Simulation summary

Calculations on gaseous HfF2(NMe2)2⁺ (doublet, cation of: bis(dimethylamido)difluorohafnium) with ωB97X-D3(BJ) yield a ZPE correction of 4.535 eV.